rhombohedral Mg2ScUO6 (R3) was studied in r2SCAN+U, where its per-atom electron population of the occupied O(2p) states equals 5.0 and its barycentre of the filled part of the O 2p band referenced to the valence band edge Ev equals -3.01 eV.
Within DFT (r2SCAN), orthorhombic LaInGa (Imma) is found to have a per-atom electron population of the occupied In(5p) states of 2.2, a centroid of the occupied In 5p PDOS (EF = 0) of -2.12 eV, a per-atom electron population of the occupied Ga(4s) states of 1.0, a centroid of the occupied Ga 4s PDOS (EF = 0) of -6.67 eV, a per-atom electron population of the occupied Ga(4p) states of 2.2 and a centroid of the occupied Ga 4p PDOS (EF = 0) of -2.30 eV.
Within r2SCAN+rVV10, tetragonal ordered In0.8Ga0.2I (I4/m) is found to have a per-atom electron population of the occupied I(5p) states of 5.2 and a barycentre of the filled part of the I 5p band referenced to the valence band edge Ev of -2.94 eV.
Sr2NiPd3As4 (P-4m2) was studied in DFT (r2SCAN), where its per-atom electron population of the occupied As(4p) states equals 3.9 and its centroid of the occupied As 4p PDOS (EF = 0) equals -3.61 eV.
trigonal CsHgCl3 (P32) was studied in r2SCAN+rVV10, where its per-atom electron population of the occupied Cs(5p) states equals 6.0, its barycentre of the filled part of the Cs 5p band referenced to the valence band edge Ev equals -6.61 eV, its per-atom electron population of the occupied Hg(5d) states equals 9.9, its barycentre of the filled part of the Hg 5d band referenced to the valence band edge Ev equals -5.64 eV, its per-atom electron population of the occupied Cl(3p) states equals 5.6 and its barycentre of the filled part of the Cl 3p band referenced to the valence band edge Ev equals -1.77 eV.
rhombohedral Rh(SH)S (R3m) was studied in r2SCAN+rVV10, where its per-atom electron population of the occupied Rh(4d) states equals 7.8, its barycentre of the filled part of the Rh 4d band referenced to the valence band edge Ev equals -2.65 eV, its per-atom electron population of the occupied H(1s) states equals 0.6, its barycentre of the filled part of the H 1s band referenced to the valence band edge Ev equals -6.19 eV, its per-atom electron population of the occupied S(3p) states equals 4.4 and its barycentre of the filled part of the S 3p band referenced to the valence band edge Ev equals -3.73 eV.
Within DFT (r2SCAN), MgRh2Zn2 (C2/m) is found to have a per-atom electron population of the occupied Rh(4d) states of 8.8, a centroid of the occupied Rh 4d PDOS (EF = 0) of -2.15 eV, a per-atom electron population of the occupied Zn(3d) states of 10 and a centroid of the occupied Zn 3d PDOS (EF = 0) of -7.24 eV.
Within r2SCAN+rVV10, tetragonal La6CoCl11 (P42/n) is found to have a per-atom electron population of the occupied La(5d) states of 1.7, a barycentre of the filled part of the La 5d band referenced to the valence band edge Ev of -3.17 eV, a per-atom electron population of the occupied La(4f) states of 0.2, a barycentre of the filled part of the La 4f band referenced to the valence band edge Ev of -2.63 eV, a per-atom electron population of the occupied Co(3d) states of 7.8 and a barycentre of the filled part of the Co 3d band referenced to the valence band edge Ev of -1.48 eV.
VMo2Cr (F-43m) was studied in DFT (r2SCAN), where its per-atom electron population of the occupied V(3d) states equals 3.8, its centroid of the occupied V 3d PDOS (EF = 0) equals -1.63 eV, its per-atom electron population of the occupied Mo(4d) states equals 5.3, its centroid of the occupied Mo 4d PDOS (EF = 0) equals -2.47 eV, its per-atom electron population of the occupied Cr(3d) states equals 5.1 and its centroid of the occupied Cr 3d PDOS (EF = 0) equals -1.79 eV.
Within DFT (r2SCAN), tetragonal Sc2RuSn (P4/mmm) is found to have a per-atom electron population of the occupied Sn(5p) states of 3.0 and a centroid of the occupied Sn 5p PDOS (EF = 0) of -3.03 eV.
triclinic C8H12CuN6O4 (P-1) was studied in r2SCAN+rVV10, where its per-atom electron population of the occupied Cu(3d) states equals 9.3, its barycentre of the filled part of the Cu 3d band referenced to the valence band edge Ev equals -2.29 eV, its per-atom electron population of the occupied C(2p) states equals 2.8, its barycentre of the filled part of the C 2p band referenced to the valence band edge Ev equals -5.90 eV, its per-atom electron population of the occupied O(2p) states equals 4.5 and its barycentre of the filled part of the O 2p band referenced to the valence band edge Ev equals -4.73 eV.
Within DFT (r2SCAN), Ba7Ru4O15Br2 (R-3m) is found to have a per-atom electron population of the occupied Br(4p) states of 5.7 and a centroid of the occupied Br 4p PDOS (EF = 0) of -3.82 eV.
Within DFT (r2SCAN), La3Sn4 (Cmcm) is found to have a per-atom electron population of the occupied La(5d) states of 2.1, a centroid of the occupied La 5d PDOS (EF = 0) of -1.71 eV, a per-atom electron population of the occupied La(4f) states of 0.1, a centroid of the occupied La 4f PDOS (EF = 0) of -1.25 eV, a per-atom electron population of the occupied Sn(5s) states of 1.4 and a centroid of the occupied Sn 5s PDOS (EF = 0) of -7.03 eV.
orthorhombic MgFeGaO4 (Imma) was studied in r2SCAN+U, where its per-atom electron population of the occupied O(2p) states equals 5.2 and its barycentre of the filled part of the O 2p band referenced to the valence band edge Ev equals -2.91 eV.
Within DFT (r2SCAN), tetragonal Pt2RhSn (P4/mmm) is found to have a per-atom electron population of the occupied Sn(5p) states of 2.5 and a centroid of the occupied Sn 5p PDOS (EF = 0) of -4.93 eV.
rhombohedral V6Zn (R-3) was studied in DFT (r2SCAN), where its per-atom electron population of the occupied V(3d) states equals 4.0, its centroid of the occupied V 3d PDOS (EF = 0) equals -1.51 eV, its per-atom electron population of the occupied Zn(3d) states equals 9.9 and its centroid of the occupied Zn 3d PDOS (EF = 0) equals -7.35 eV.
orthorhombic Y3Zn3Ga (Imm2) was studied in DFT (r2SCAN), where its per-atom electron population of the occupied Ga(4p) states equals 2.9 and its centroid of the occupied Ga 4p PDOS (EF = 0) equals -2.19 eV.
orthorhombic potassium sulfate (Pnma) was studied in DFT (r2SCAN), where its per-atom electron population of the occupied K(3p) states equals 6.0, its barycentre of the filled part of the K 3p band referenced to the valence band edge Ev equals -11.21 eV, its per-atom electron population of the occupied S(3p) states equals 1.2, its barycentre of the filled part of the S 3p band referenced to the valence band edge Ev equals -5.69 eV, its per-atom electron population of the occupied O(2p) states equals 5.0 and its barycentre of the filled part of the O 2p band referenced to the valence band edge Ev equals -2.43 eV.
Within DFT (r2SCAN), Ag5SbSe5 (C2/m) is found to have a per-atom electron population of the occupied Ag(4d) states of 9.8, a centroid of the occupied Ag 4d PDOS (EF = 0) of -3.99 eV, a per-atom electron population of the occupied Sb(5s) states of 1.8, a centroid of the occupied Sb 5s PDOS (EF = 0) of -9.06 eV, a per-atom electron population of the occupied Sb(5p) states of 2.5 and a per-atom electron population of the occupied Se(4p) states of 4.7.
Within DFT (r2SCAN), tetragonal Pd9PtGa2 (P4/mmm) is found to have a per-atom electron population of the occupied Pd(4d) states of 9.3, a centroid of the occupied Pd 4d PDOS (EF = 0) of -2.71 eV, a per-atom electron population of the occupied Pt(5d) states of 9.0, a centroid of the occupied Pt 5d PDOS (EF = 0) of -2.73 eV, a per-atom electron population of the occupied Ga(4s) states of 1.2 and a centroid of the occupied Ga 4s PDOS (EF = 0) of -6.79 eV.
monoclinic K2Cr2TiS6 (C2/m) was studied in DFT (r2SCAN), where its per-atom electron population of the occupied K(3p) states equals 6.0, its barycentre of the filled part of the K 3p band referenced to the valence band edge Ev equals -13.93 eV, its per-atom electron population of the occupied Cr(3d) states equals 4.7, its barycentre of the filled part of the Cr 3d band referenced to the valence band edge Ev equals -2.01 eV, its per-atom electron population of the occupied Ti(3d) states equals 2.5 and its per-atom electron population of the occupied S(3p) states equals 4.8.
monoclinic Sc2RhSi3 (Cm) was studied in DFT (r2SCAN), where its per-atom electron population of the occupied Sc(3d) states equals 2.0, its centroid of the occupied Sc 3d PDOS (EF = 0) equals -2.23 eV, its per-atom electron population of the occupied Rh(4d) states equals 8.4, its centroid of the occupied Rh 4d PDOS (EF = 0) equals -3.32 eV, its per-atom electron population of the occupied Si(3p) states equals 2.9 and its centroid of the occupied Si 3p PDOS (EF = 0) equals -3.96 eV.
monoclinic Cu2Au2Zn (C2/m) was studied in DFT (r2SCAN), where its per-atom electron population of the occupied Cu(3d) states equals 9.8, its centroid of the occupied Cu 3d PDOS (EF = 0) equals -2.71 eV, its per-atom electron population of the occupied Au(5d) states equals 9.8, its centroid of the occupied Au 5d PDOS (EF = 0) equals -5.05 eV, its per-atom electron population of the occupied Zn(3d) states equals 10 and its centroid of the occupied Zn 3d PDOS (EF = 0) equals -7.76 eV.
Within r2SCAN+rVV10, trigonal Ni2SbTe (P-3m1) is found to have a per-atom electron population of the occupied Te(5s) states of 1.9, a centroid of the occupied Te 5s PDOS (EF = 0) of -11.46 eV, a per-atom electron population of the occupied Te(5p) states of 4.2 and a centroid of the occupied Te 5p PDOS (EF = 0) of -3.14 eV.
Within r2SCAN+rVV10, monoclinic Y4GaTe3 (P2/c) is found to have a per-atom electron population of the occupied Y(4d) states of 2.1, a centroid of the occupied Y 4d PDOS (EF = 0) of -2.87 eV, a per-atom electron population of the occupied Ga(4s) states of 1.2, a centroid of the occupied Ga 4s PDOS (EF = 0) of -6.13 eV, a per-atom electron population of the occupied Ga(4p) states of 2.7 and a centroid of the occupied Ga 4p PDOS (EF = 0) of -1.26 eV.
Within r2SCAN+rVV10, orthorhombic HfGeSe4 (Cmc21) is found to have a per-atom electron population of the occupied Hf(5d) states of 2.9, a per-atom electron population of the occupied Ge(4s) states of 1.5, a barycentre of the filled part of the Ge 4s band referenced to the valence band edge Ev of -8.23 eV, a per-atom electron population of the occupied Ge(4p) states of 2.2, a per-atom electron population of the occupied Se(4p) states of 4.3 and a barycentre of the filled part of the Se 4p band referenced to the valence band edge Ev of -3.31 eV.
monoclinic RbKAgBr3 (P21/m) was studied in r2SCAN+rVV10, where its per-atom electron population of the occupied Br(4p) states equals 5.7 and its barycentre of the filled part of the Br 4p band referenced to the valence band edge Ev equals -1.13 eV.
Within DFT (r2SCAN), Ba2PdCuSn4 (Amm2) is found to have a per-atom electron population of the occupied Sn(5s) states of 1.6, a centroid of the occupied Sn 5s PDOS (EF = 0) of -7.17 eV, a per-atom electron population of the occupied Sn(5p) states of 3.1 and a centroid of the occupied Sn 5p PDOS (EF = 0) of -2.26 eV.
Sc2FeSnSi (C2/m) was studied in DFT (r2SCAN), where its per-atom electron population of the occupied Sc(3d) states equals 1.9, its centroid of the occupied Sc 3d PDOS (EF = 0) equals -1.87 eV, its per-atom electron population of the occupied Fe(3d) states equals 6.9, its centroid of the occupied Fe 3d PDOS (EF = 0) equals -2.29 eV, its per-atom electron population of the occupied Sn(5s) states equals 1.4 and its centroid of the occupied Sn 5s PDOS (EF = 0) equals -7.92 eV.
TiZn2Sn (P4/mmm) was studied in DFT (r2SCAN), where its per-atom electron population of the occupied Ti(3d) states equals 3.4, its centroid of the occupied Ti 3d PDOS (EF = 0) equals -1.82 eV, its per-atom electron population of the occupied Zn(3d) states equals 10, its centroid of the occupied Zn 3d PDOS (EF = 0) equals -7.91 eV, its per-atom electron population of the occupied Sn(5s) states equals 1.5 and its centroid of the occupied Sn 5s PDOS (EF = 0) equals -8.58 eV.
orthorhombic WRuRhPt (Pmmm) was studied in DFT (r2SCAN), where its per-atom electron population of the occupied Pt(5d) states equals 8.8 and its centroid of the occupied Pt 5d PDOS (EF = 0) equals -4.73 eV.
Within r2SCAN+rVV10, orthorhombic AuSnTe (Pca21) is found to have a per-atom electron population of the occupied Te(5s) states of 1.9, a centroid of the occupied Te 5s PDOS (EF = 0) of -11.64 eV, a per-atom electron population of the occupied Te(5p) states of 4.3 and a centroid of the occupied Te 5p PDOS (EF = 0) of -3.29 eV.